formula	case	functional	remark	monolayer thickness d between the uppermost atoms of the uncoated substrate and of the molecules, neglecting H [angstrom]
bare Cu2O(111)	ordered monolayer of the sulfonic acid C12H26O3S (R-SO3H → RSO3* + H*, R = dodecyl, H* on a surface anion), 4.84 molecules per nm², 3 per cell	rev-vdW-DF2	this kind of calculation missed its lab check; a non-stoichiometric surface may be more stable; not every molecule is bonded to the surface; protons moved, so the layer isn't quite the equation's product; includes a rearrangement of the surface	15.8
bare (101) surface of anatase TiO2	ordered monolayer of the phosphonic acid C11H25O3P (R-PO(OH)2 → RPO3H* + H*, R = undecyl, H* on a surface anion), 2.58 molecules/nm², 1 per cell	rev-vdW-DF2	this kind of calculation missed its lab check	9.0